Relaxed structures from a DFT study of interstitial H near the interface of Al2SiO5 on GaN(0001)

They can include metastable forms and reference structures, such as a clean host or a free molecule. Learned potentials proposed many of the starting structures, and made any amorphous part.

A periodic cell (Al30Ga75H5N75O76Si15, charge +1), relaxed in r2SCAN:
276
Lattice="11.4785 0 0 -0.4415 11.47 0 0.5053 -0.5656 23.5528" pbc="T T T"
N 3.593 0.913 0.022
N 10.275 7.826 0.046
N 7.234 8.595 0.045
N 0.991 10.123 0.033
N 0.477 1.651 0.068
N 2.704 3.951 0.072
N 8.076 5.536 0.071
N 9.38 10.857 0.079
Ga 8.455 0.692 0.536
Ga 5.389 1.489 0.492
Ga 3.636 7.513 0.549
Ga 7.569 3.732 0.582
Ga 4.517 4.503 0.569
Ga 1.413 5.28 0.614
Ga 9.876 5.99 0.609
Ga 6.696 6.812 0.628
Ga 0.579 8.315 0.646
Ga 5.844 9.814 0.579
Ga 2.813 10.545 0.598
Ga 2.254 2.184 0.693
Ga 10.706 2.991 0.68
Ga 8.938 9.063 0.725
Ga -0.331 11.364 0.724
N 8.472 0.677 2.499
N 5.406 1.444 2.471
N 7.599 3.737 2.533
N 4.521 4.49 2.54
N 3.62 7.551 2.532
N 5.85 9.876 2.534
N 2.3 2.188 2.613
N 10.696 2.974 2.61
N 1.428 5.288 2.565
N 9.829 6.03 2.564
N 6.728 6.805 2.582
N 0.564 8.325 2.578
N 8.95 9.093 2.638
N 2.762 10.613 2.553
N -0.344 11.372 2.637
Ga 6.715 0.182 3.185
Ga 3.654 0.921 3.196
Ga 8.913 2.461 3.191
Ga 5.836 3.223 3.179
Ga 2.757 3.997 3.189
Ga 11.148 4.766 3.223
Ga 8.052 5.524 3.195
Ga 4.953 6.28 3.176
Ga 1.885 7.054 3.229
Ga 10.277 7.809 3.232
Ga 7.161 8.589 3.216
Ga 4.083 9.333 3.183
Ga 1.007 10.107 3.236
Ga 9.355 10.888 3.239
Ga 0.537 1.693 3.259
N 6.726 0.184 5.143
N 8.925 2.464 5.143
N 5.843 3.231 5.138
N 2.754 3.999 5.145
N 4.957 6.293 5.132
N 4.083 9.352 5.143
N 3.648 0.936 5.15
N 0.544 1.7 5.198
N 11.148 4.765 5.165
N 8.056 5.527 5.152
N 1.877 7.064 5.172
N 10.272 7.831 5.176
N 7.164 8.599 5.166
N 0.995 10.122 5.179
N 9.367 10.895 5.179
Ga 11.579 -0.088 5.831
Ga 8.486 0.693 5.816
Ga 5.404 1.455 5.798
Ga 2.324 2.216 5.796
Ga 10.688 2.983 5.793
Ga 7.608 3.741 5.787
Ga 4.52 4.515 5.777
Ga 1.438 5.275 5.795
Ga 9.825 6.044 5.79
Ga 6.717 6.806 5.776
Ga 3.651 7.57 5.794
Ga 0.561 8.341 5.822
Ga 8.934 9.104 5.806
Ga 5.837 9.872 5.806
Ga 2.765 10.624 5.809
N 10.689 2.992 7.741
N 7.615 3.746 7.749
N 4.519 4.526 7.732
N 1.439 5.284 7.742
N 9.838 6.055 7.736
N 6.716 6.814 7.726
N 3.655 7.574 7.741
N 11.573 -0.084 7.788
N 8.495 0.698 7.77
N 5.402 1.465 7.753
N 2.322 2.222 7.755
N 0.574 8.36 7.771
N 8.942 9.11 7.758
N 5.835 9.883 7.766
N 2.761 10.633 7.766
Ga 8.059 5.556 8.324
Ga 6.729 0.2 8.4
Ga 3.642 0.94 8.398
Ga 0.537 1.718 8.363
Ga 8.943 2.475 8.409
Ga 5.832 3.257 8.371
Ga 2.762 4.017 8.378
Ga 11.155 4.77 8.365
Ga 4.96 6.3 8.403
Ga 1.898 7.068 8.385
Ga 10.283 7.843 8.378
Ga 7.171 8.594 8.374
Ga 4.067 9.343 8.424
Ga 1.005 10.144 8.443
Ga 9.358 10.885 8.447
N 0.526 1.737 10.296
N 5.829 3.276 10.329
N 2.757 4.03 10.344
N 11.167 4.771 10.325
N 8.079 5.585 10.261
N 1.912 7.067 10.32
N 10.316 7.842 10.325
N 7.166 8.595 10.313
N 6.723 0.226 10.361
N 3.633 0.952 10.368
N 8.948 2.493 10.398
N 4.962 6.29 10.367
N 4.056 9.327 10.38
N 1.014 10.166 10.423
N 9.327 10.887 10.419
Ga 7.613 3.829 10.844
Ga 5.386 1.481 10.941
Ga 2.279 2.24 10.876
Ga 1.445 5.316 10.937
Ga 9.843 6.069 10.864
Ga 6.728 6.822 10.927
Ga 0.605 8.348 10.931
Ga 5.839 9.873 10.889
Ga 11.554 -0.048 11.012
Ga 10.723 3.002 10.979
Ga 4.507 4.537 11.016
Ga 8.933 9.065 11.042
Ga 8.475 0.712 11.07
Ga 3.651 7.547 11.108
Ga 2.801 10.633 11.089
H 8.988 8.71 12.528
O 7.508 3.965 12.712
O 9.798 5.709 12.728
O 6.861 6.544 12.742
O 5.764 9.961 12.68
O 11.453 0.31 12.764
O 5.368 1.863 12.834
O 2.211 2.239 12.759
O 1.208 5.478 12.845
O 1.014 8.222 12.751
O 8.113 1.119 12.93
O 11.086 3.158 12.905
O 4.176 4.234 12.888
O 3.602 7.128 12.9
O 3.246 10.772 12.884
Al 6.978 2.446 13.356
Al 11.168 4.844 13.449
Al 0.608 1.733 13.47
Al 8.202 5.538 13.53
Al 3.789 2.313 13.595
Al 2.165 6.698 13.756
Si 6.298 9.857 14.134
O 7.951 10.098 14.08
Si 0.565 8.831 14.181
Si 4.304 4.813 14.413
Al 6.354 7.058 14.391
Si 2.8 10.936 14.399
O 10.513 8.845 14.483
O 1.368 10.182 14.511
Al 8.237 0.418 14.582
O 8.124 7.151 14.707
O 3.229 1.055 14.76
O 8.645 4.534 14.928
O 5.61 5.574 14.869
O 5.781 8.579 14.925
Al 8.865 8.752 14.888
O 6.563 -0.295 15.14
O 7.243 2.155 15.059
O 4.159 3.295 15.1
O 2.975 5.539 15.072
O 1.171 7.535 15.07
O 0.418 1.518 15.198
O 11.168 5.248 15.228
H 10.479 1.093 15.325
O 9.533 0.896 15.701
O 3.6 10.418 15.813
Si 9.745 4.79 16.005
Al 0.112 6.752 16.4
O 8.751 9.51 16.426
Si 6.64 2.385 16.542
Al 1.076 0.825 16.616
Al 3.587 2.38 16.649
Al 5.621 -0.378 16.675
O 5.268 1.486 16.718
O 10.136 3.399 16.817
O 1.79 3.454 16.784
Al 2.812 5.042 16.901
O 9.712 6.129 16.949
O 0.783 10.582 16.905
O 6.566 3.853 17.116
O 2.684 0.99 17.35
Al 9.465 1.608 17.373
O 1.464 6.125 17.392
O 11.187 8.13 17.396
Al 2.665 10.646 17.404
O 7.652 1.516 17.52
Al 0.295 3.276 17.64
O 3.983 3.849 17.706
O 3.893 6.583 17.657
O 6.729 6.742 17.698
O 6.55 10.166 17.756
O 11.348 1.416 17.918
Si 8.182 9.774 17.863
Si 0.413 9.401 17.973
Al 8.443 6.719 18.218
O 2.054 9.032 18.171
O 4.222 10.808 18.219
O 9.334 -0.205 18.396
Al 2.41 7.285 18.431
Al 5.545 4.067 18.54
Si 5.332 6.88 18.481
O 8.453 8.446 18.753
O 9.191 2.508 19.11
O 11.352 4.101 19.102
O 8.837 5.26 19.228
O 4.989 8.293 19.205
Al 5.442 10.041 19.223
O 11.244 10.158 19.208
Al 10.793 0.13 19.318
Al 7.526 1.699 19.398
O 5.382 5.564 19.508
O 6.22 2.832 19.597
Si 9.786 4.035 19.571
O 7.032 0.088 20.011
O 2.048 6.931 20.037
O 10.686 0.903 20.943
O 5.335 9.981 21.081
O 10.119 3.692 21.184
O 1.728 -0.402 21.285
O 7.763 2.053 21.253
O 1.439 2.545 21.29
O 2.318 4.715 21.298
O 9.367 7.297 21.273
O 6.345 7.492 21.332
O 8.026 9.832 21.316
O 4.641 2.658 21.385
O 11.685 5.97 21.429
O 0.231 8.609 21.442
O 2.918 9.007 21.356
Si 6.275 2.963 21.492
Al 0.46 4.204 21.55
O 6.738 4.499 21.474
Al 5.677 5.867 21.491
Si 2.438 6.341 21.48
O 4.06 6.661 21.471
Si 6.735 10.763 21.491
Al 4.598 8.417 21.567
Al 9.476 2.091 21.677
Al 7.919 8.122 21.707
Al 0.862 0.979 21.776
Al 3.066 3.202 21.779
Si 10.852 7.283 21.839
Si 1.509 9.562 21.813
H 4.046 0.343 22.555
H 8.524 4.979 22.603
H 9.885 10.219 22.613
N 7.179 -0.353 23.248
N 2.31 6.508 23.346
N 6.341 2.678 23.381
N 9.467 1.911 23.508
N 11.682 4.142 23.489
N 5.476 5.704 23.513
N 4.625 8.721 23.504

A periodic cell (Al30Ga75H5N75O76Si15, net moment 1 μB), relaxed in r2SCAN:
276
Lattice="11.4785 0 0 -0.4415 11.47 0 0.5053 -0.5656 23.5528" pbc="T T T"
N 3.58 0.915 0.027
N 0.98 10.124 0.037
N 0.464 1.653 0.075
N 2.69 3.953 0.079
N 8.064 5.538 0.076
N 10.262 7.828 0.05
N 7.221 8.597 0.051
N 9.368 10.859 0.084
Ga 8.441 0.693 0.547
Ga 5.377 1.49 0.501
Ga 7.556 3.734 0.595
Ga 4.503 4.506 0.581
Ga 1.401 5.282 0.627
Ga 9.863 5.992 0.62
Ga 6.685 6.814 0.639
Ga 3.623 7.515 0.564
Ga 5.832 9.82 0.592
Ga 2.801 10.548 0.61
Ga 2.243 2.185 0.703
Ga 10.693 2.993 0.692
Ga 0.566 8.317 0.654
Ga 8.926 9.066 0.735
Ga -0.344 11.366 0.735
N 8.46 0.679 2.509
N 5.393 1.447 2.478
N 7.587 3.74 2.542
N 4.508 4.493 2.548
N 3.608 7.553 2.542
N 5.837 9.878 2.544
N 2.287 2.19 2.622
N 10.683 2.977 2.619
N 1.415 5.29 2.574
N 9.817 6.033 2.573
N 6.715 6.807 2.59
N 0.551 8.326 2.584
N 8.938 9.094 2.647
N 2.749 10.614 2.562
N -0.356 11.374 2.646
Ga 6.703 0.185 3.196
Ga 3.643 0.924 3.208
Ga 8.9 2.462 3.204
Ga 5.823 3.224 3.192
Ga 2.745 3.999 3.202
Ga 11.135 4.768 3.236
Ga 8.039 5.526 3.208
Ga 4.941 6.282 3.19
Ga 1.872 7.056 3.241
Ga 10.265 7.811 3.245
Ga 7.148 8.591 3.229
Ga 4.071 9.336 3.197
Ga 0.995 10.108 3.248
Ga 0.524 1.695 3.271
Ga 9.342 10.89 3.252
N 5.831 3.233 5.15
N 4.946 6.294 5.146
N 6.715 0.185 5.155
N 3.635 0.938 5.163
N 0.532 1.702 5.211
N 8.914 2.466 5.157
N 2.742 4.001 5.159
N 11.136 4.767 5.178
N 8.045 5.529 5.165
N 1.865 7.065 5.184
N 10.262 7.832 5.189
N 7.153 8.6 5.18
N 4.072 9.354 5.157
N 0.984 10.123 5.192
N 9.356 10.896 5.193
Ga 11.568 -0.086 5.845
Ga 8.474 0.693 5.829
Ga 5.393 1.456 5.81
Ga 2.312 2.217 5.81
Ga 10.677 2.984 5.807
Ga 7.596 3.743 5.8
Ga 4.508 4.516 5.791
Ga 1.426 5.277 5.809
Ga 9.813 6.046 5.805
Ga 6.706 6.808 5.79
Ga 3.639 7.572 5.808
Ga 0.55 8.343 5.837
Ga 8.923 9.105 5.821
Ga 5.826 9.874 5.82
Ga 2.753 10.626 5.823
N 4.507 4.528 7.748
N 6.704 6.816 7.743
N 11.561 -0.083 7.805
N 8.484 0.699 7.786
N 5.389 1.467 7.768
N 2.309 2.224 7.771
N 10.677 2.994 7.757
N 7.603 3.749 7.765
N 1.427 5.287 7.759
N 9.826 6.058 7.753
N 3.642 7.577 7.757
N 0.562 8.362 7.788
N 8.931 9.111 7.775
N 5.823 9.884 7.783
N 2.749 10.635 7.783
Ga 8.047 5.558 8.339
Ga 6.717 0.202 8.414
Ga 3.63 0.942 8.412
Ga 0.525 1.719 8.379
Ga 8.93 2.477 8.422
Ga 5.821 3.259 8.384
Ga 2.75 4.018 8.391
Ga 11.143 4.771 8.379
Ga 4.948 6.303 8.417
Ga 1.887 7.07 8.399
Ga 10.272 7.846 8.394
Ga 7.16 8.597 8.389
Ga 4.055 9.346 8.438
Ga 0.993 10.146 8.459
Ga 9.347 10.886 8.462
N 0.514 1.737 10.316
N 5.818 3.277 10.347
N 11.156 4.772 10.344
N 8.068 5.588 10.279
N 1.903 7.069 10.339
N 10.307 7.844 10.345
N 7.157 8.597 10.331
N 6.712 0.227 10.379
N 3.622 0.954 10.387
N 8.936 2.495 10.415
N 2.745 4.031 10.361
N 4.951 6.292 10.384
N 4.045 9.328 10.399
N 1.004 10.167 10.444
N 9.317 10.887 10.438
Ga 2.268 2.24 10.891
Ga 7.602 3.831 10.855
Ga 1.435 5.317 10.949
Ga 9.832 6.07 10.877
Ga 6.716 6.824 10.94
Ga 0.596 8.35 10.946
Ga 5.828 9.875 10.902
Ga 11.543 -0.047 11.028
Ga 5.375 1.484 10.954
Ga 10.711 3.003 10.993
Ga 4.495 4.538 11.026
Ga 8.465 0.714 11.081
Ga 3.642 7.549 11.125
Ga 8.923 9.066 11.057
Ga 2.792 10.636 11.104
H 8.971 8.71 12.546
O 7.496 3.971 12.728
O 9.787 5.715 12.747
O 5.747 9.954 12.697
O 11.442 0.309 12.784
O 2.197 2.243 12.78
O 6.849 6.548 12.76
O 1.012 8.223 12.772
O 8.101 1.125 12.946
O 5.356 1.868 12.854
O 11.071 3.16 12.928
O 4.162 4.238 12.904
O 1.197 5.483 12.862
O 3.595 7.131 12.922
O 3.238 10.787 12.904
Al 6.966 2.451 13.366
Al 0.594 1.736 13.484
Al 11.158 4.847 13.461
Al 8.189 5.54 13.54
Al 3.778 2.324 13.608
Al 2.15 6.709 13.766
Si 6.285 9.86 14.149
O 7.938 10.105 14.092
Si 0.558 8.838 14.197
Si 4.289 4.823 14.426
Al 6.344 7.063 14.407
Si 2.791 10.948 14.417
O 10.505 8.856 14.495
O 1.36 10.19 14.529
Al 8.224 0.424 14.592
O 8.115 7.158 14.722
O 3.221 1.067 14.785
O 8.625 4.543 14.945
O 5.593 5.585 14.889
O 5.774 8.585 14.947
Al 8.856 8.759 14.892
O 7.231 2.161 15.071
O 4.149 3.304 15.116
O 2.958 5.543 15.087
O 1.159 7.543 15.09
O 6.55 -0.29 15.152
O 0.406 1.515 15.213
O 11.155 5.251 15.241
H 10.469 1.09 15.338
O 9.522 0.896 15.713
O 3.589 10.424 15.829
Si 9.731 4.793 16.016
Al 0.101 6.752 16.413
O 8.745 9.517 16.431
Al 1.063 0.823 16.631
Si 6.625 2.388 16.552
Al 5.61 -0.374 16.688
O 5.254 1.488 16.729
Al 3.572 2.375 16.652
O 10.122 3.397 16.82
O 1.773 3.452 16.788
Al 2.798 5.039 16.91
O 0.772 10.581 16.919
O 9.702 6.13 16.963
O 6.547 3.855 17.126
O 2.67 0.99 17.367
Al 9.45 1.609 17.383
O 1.451 6.124 17.405
O 11.175 8.129 17.409
Al 2.655 10.648 17.42
O 7.637 1.516 17.527
Al 0.279 3.275 17.644
O 3.963 3.844 17.718
O 3.88 6.579 17.662
O 6.719 6.742 17.7
O 6.539 10.168 17.759
O 11.334 1.416 17.928
Si 8.172 9.777 17.867
Si 0.402 9.4 17.986
Al 8.431 6.719 18.227
O 2.043 9.031 18.182
O 4.212 10.811 18.231
O 9.321 -0.204 18.403
Al 2.401 7.283 18.442
Si 5.322 6.878 18.483
Al 5.526 4.063 18.551
O 8.442 8.447 18.754
O 9.176 2.511 19.111
O 11.334 4.105 19.1
O 8.821 5.26 19.237
O 4.979 8.295 19.194
Al 5.434 10.04 19.231
O 11.227 10.156 19.217
Al 10.779 0.13 19.33
Al 7.511 1.701 19.407
O 5.371 5.565 19.509
O 6.204 2.829 19.6
Si 9.772 4.035 19.578
O 7.016 0.088 20.01
O 2.034 6.929 20.046
O 10.673 0.904 20.949
O 5.325 9.978 21.083
O 10.106 3.689 21.188
O 1.711 -0.402 21.286
O 7.752 2.056 21.255
O 1.425 2.547 21.293
O 2.303 4.717 21.303
O 9.353 7.307 21.273
O 6.333 7.494 21.334
O 8.011 9.834 21.314
O 4.626 2.665 21.386
O 11.656 5.965 21.426
O 0.223 8.605 21.444
O 2.907 9.012 21.357
Si 6.26 2.965 21.506
O 6.725 4.501 21.474
Al 5.668 5.87 21.506
Si 2.431 6.342 21.49
O 4.052 6.665 21.47
Si 6.722 10.767 21.496
Al 0.446 4.206 21.565
Al 4.585 8.421 21.586
Al 9.463 2.089 21.69
Al 7.905 8.126 21.718
Al 0.85 0.981 21.786
Al 3.051 3.204 21.789
Si 10.837 7.283 21.844
Si 1.498 9.563 21.82
H 4.034 0.346 22.558
H 8.512 4.981 22.608
H 9.875 10.221 22.617
N 7.166 -0.349 23.248
N 2.297 6.512 23.347
N 6.327 2.681 23.383
N 9.454 1.913 23.517
N 11.67 4.144 23.497
N 5.464 5.707 23.517
N 4.613 8.722 23.512

A periodic cell (Al30Ga75H5N75O76Si15, net moment 1 μB), relaxed in r2SCAN:
276
Lattice="11.4785 0 0 -0.4415 11.47 0 0.5053 -0.5656 23.5528" pbc="T T T"
N 3.585 0.916 0.024
N 10.273 7.83 0.049
N 7.231 8.602 0.036
N 0.985 10.125 0.036
N 0.469 1.657 0.065
N 2.691 3.956 0.071
N 8.068 5.539 0.075
N 9.375 10.862 0.079
Ga 8.447 0.695 0.535
Ga 5.38 1.492 0.498
Ga 3.629 7.52 0.538
Ga 7.559 3.734 0.583
Ga 4.506 4.506 0.569
Ga 1.396 5.277 0.604
Ga 9.874 5.986 0.593
Ga 6.694 6.82 0.622
Ga 0.574 8.318 0.646
Ga 5.838 9.818 0.568
Ga 2.811 10.545 0.589
Ga 2.246 2.187 0.685
Ga 10.698 2.999 0.668
Ga 8.932 9.066 0.717
Ga -0.335 11.369 0.719
N 8.471 0.671 2.5
N 5.402 1.438 2.475
N 7.596 3.731 2.535
N 4.514 4.484 2.541
N 3.619 7.545 2.527
N 5.849 9.87 2.528
N 2.761 10.606 2.549
N 2.297 2.181 2.607
N 10.695 2.969 2.604
N 1.423 5.279 2.56
N 9.829 6.021 2.555
N 6.727 6.8 2.578
N 0.564 8.317 2.577
N 8.949 9.086 2.632
N -0.343 11.367 2.634
Ga 6.713 0.174 3.18
Ga 3.65 0.915 3.191
Ga 8.913 2.455 3.183
Ga 5.831 3.217 3.176
Ga 2.752 3.988 3.187
Ga 11.146 4.758 3.219
Ga 8.051 5.519 3.188
Ga 4.951 6.274 3.169
Ga 1.886 7.043 3.22
Ga 10.275 7.798 3.221
Ga 7.16 8.582 3.208
Ga 4.083 9.324 3.172
Ga 1.008 10.1 3.23
Ga 9.355 10.88 3.232
Ga 0.536 1.688 3.253
N 6.729 0.171 5.137
N 3.647 0.923 5.144
N 8.932 2.451 5.136
N 5.842 3.217 5.132
N 2.754 3.977 5.145
N 8.058 5.513 5.144
N 4.959 6.275 5.128
N 4.09 9.333 5.131
N 0.549 1.684 5.195
N 11.152 4.748 5.162
N 1.883 7.041 5.163
N 10.273 7.812 5.165
N 7.169 8.582 5.158
N 1.002 10.103 5.175
N 9.374 10.878 5.171
Ga 11.586 -0.105 5.825
Ga 8.493 0.677 5.802
Ga 5.403 1.441 5.791
Ga 2.326 2.196 5.807
Ga 10.695 2.966 5.792
Ga 7.608 3.726 5.776
Ga 4.519 4.498 5.776
Ga 1.443 5.255 5.795
Ga 9.828 6.025 5.784
Ga 6.719 6.789 5.771
Ga 3.655 7.553 5.79
Ga 0.565 8.315 5.805
Ga 8.939 9.086 5.798
Ga 5.843 9.855 5.795
Ga 2.778 10.607 5.797
N 5.4 1.447 7.741
N 10.704 2.965 7.742
N 7.615 3.723 7.731
N 4.516 4.5 7.729
N 1.45 5.252 7.742
N 9.843 6.027 7.728
N 6.72 6.789 7.721
N 3.662 7.549 7.736
N 0.58 8.315 7.746
N 8.952 9.086 7.749
N 5.851 9.861 7.748
N 2.791 10.605 7.748
N 11.592 -0.115 7.782
N 8.514 0.678 7.75
N 2.325 2.188 7.773
Ga 8.063 5.526 8.317
Ga 6.741 0.185 8.368
Ga 3.653 0.905 8.414
Ga 0.54 1.681 8.384
Ga 8.947 2.46 8.39
Ga 5.835 3.237 8.37
Ga 2.767 3.985 8.398
Ga 11.165 4.746 8.364
Ga 4.962 6.27 8.403
Ga 1.907 7.036 8.384
Ga 10.289 7.816 8.368
Ga 7.18 8.572 8.368
Ga 4.094 9.314 8.422
Ga 1.035 10.095 8.399
Ga 9.374 10.862 8.438
N 8.084 5.547 10.246
N 6.743 0.222 10.301
N 0.516 1.685 10.343
N 5.829 3.255 10.318
N 11.176 4.749 10.323
N 1.924 7.017 10.319
N 10.321 7.812 10.313
N 7.18 8.565 10.304
N 1.089 10.074 10.347
N 3.645 0.9 10.395
N 8.954 2.483 10.363
N 2.759 3.983 10.368
N 4.963 6.248 10.364
N 4.114 9.281 10.374
N 9.354 10.869 10.415
Ga 5.41 1.455 10.941
Ga 2.284 2.185 10.903
Ga 7.609 3.796 10.861
Ga 9.839 6.042 10.858
Ga 6.736 6.786 10.903
Ga 0.616 8.299 10.916
Ga 5.878 9.869 10.899
Ga 11.631 -0.155 11.022
Ga 8.48 0.703 11.017
Ga 10.715 2.989 10.967
Ga 4.513 4.499 11.047
Ga 1.452 5.277 10.964
Ga 8.943 9.041 11.029
Ga 3.663 7.512 11.107
Ga 2.839 10.557 11.098
H 8.971 8.724 12.523
O 6.012 10.283 12.627
O 7.543 3.882 12.713
O 9.78 5.715 12.717
O 6.848 6.464 12.705
O 0.961 8.156 12.749
O 5.414 1.834 12.801
O 2.186 2.184 12.779
O 8.296 1.134 12.904
O 11.056 3.178 12.908
O 4.164 4.184 12.926
O 1.19 5.449 12.873
O 3.581 7.08 12.891
O 3.277 10.382 12.889
O 10.928 0.436 13.42
Al 7.045 2.328 13.41
Al 11.125 4.87 13.488
Al 8.181 5.47 13.527
Al 0.61 1.907 13.624
Al 3.833 2.272 13.612
H 11.469 -0.324 13.701
Al 2.156 6.675 13.78
Si 6.383 10.069 14.139
O 8.073 10.146 14.148
Al 9.238 0.328 14.203
Si 0.531 8.807 14.163
Al 6.334 7.07 14.315
O 1.243 10.248 14.392
Si 2.82 10.804 14.359
Si 4.27 4.786 14.457
O 10.473 8.889 14.468
O 3.39 0.901 14.599
O 8.106 7.089 14.673
O 5.878 8.657 14.709
O 8.753 4.51 14.9
O 5.566 5.603 14.86
Al 8.823 8.682 14.932
O 7.051 2.429 15.084
O 4.043 3.276 15.147
O 2.956 5.558 15.113
O 1.165 7.573 15.086
O 6.393 -0.245 15.152
O 0.787 1.853 15.298
O 11.191 5.3 15.265
O 9.601 0.903 15.744
O 3.479 10.3 15.834
Si 9.767 4.819 16.043
Al 0.106 6.795 16.438
O 8.711 9.335 16.503
Al 1.005 0.864 16.638
Si 6.601 2.454 16.579
Al 5.577 -0.319 16.667
O 5.215 1.564 16.827
Al 3.553 2.474 16.789
O 10.151 3.474 16.913
O 0.72 10.609 16.866
O 1.818 3.576 17.016
Al 2.816 5.126 16.987
O 9.689 6.177 16.961
O 6.611 3.912 17.222
O 2.649 1.015 17.328
Al 9.426 1.602 17.276
O 1.462 6.225 17.432
O 11.154 8.176 17.412
Al 2.623 10.68 17.389
O 7.623 1.564 17.544
Al 0.287 3.296 17.748
O 3.881 6.653 17.705
O 6.704 6.81 17.736
O 4.029 3.949 17.765
O 6.52 10.157 17.785
Si 8.143 9.762 17.904
O 11.334 1.451 17.976
Si 0.368 9.46 17.976
Al 8.425 6.762 18.245
O 2.004 9.103 18.206
O 4.184 10.831 18.212
O 9.298 -0.222 18.404
Si 5.318 6.932 18.531
Al 2.399 7.375 18.47
Al 5.581 4.119 18.603
O 8.415 8.464 18.86
O 9.173 2.524 19.164
O 11.345 4.106 19.242
O 8.824 5.292 19.246
Al 5.411 10.091 19.23
O 11.225 10.223 19.218
Al 10.744 0.181 19.308
O 4.942 8.33 19.285
Al 7.514 1.717 19.387
Si 9.737 4.048 19.614
O 5.392 5.617 19.557
O 6.21 2.851 19.651
O 7.005 0.11 20.012
O 2.044 6.966 20.063
O 10.665 0.92 20.958
O 5.32 10.017 21.102
O 10.048 3.727 21.24
O 1.725 -0.388 21.298
O 7.735 2.032 21.285
O 1.428 2.547 21.276
O 2.313 4.72 21.279
O 9.364 7.306 21.286
O 6.34 7.507 21.345
O 8.018 9.867 21.335
O 4.622 2.645 21.41
O 0.213 5.988 21.436
O 0.22 8.628 21.445
O 2.915 9.033 21.361
Si 6.259 2.96 21.497
Al 0.434 4.209 21.473
O 6.721 4.501 21.502
Al 5.673 5.88 21.508
Si 2.427 6.343 21.491
O 4.05 6.67 21.495
Al 4.595 8.43 21.532
Si 6.721 10.794 21.495
Al 9.448 2.099 21.681
Al 7.917 8.148 21.685
Al 0.843 0.987 21.77
Al 3.048 3.206 21.777
Si 10.851 7.296 21.842
Si 1.504 9.575 21.814
H 4.045 0.349 22.556
H 8.517 4.974 22.607
H 9.879 10.227 22.612
N 7.17 -0.344 23.261
N 6.327 2.682 23.397
N 2.301 6.507 23.353
N 9.455 1.913 23.516
N 11.675 4.143 23.463
N 5.471 5.709 23.523
N 4.619 8.724 23.496
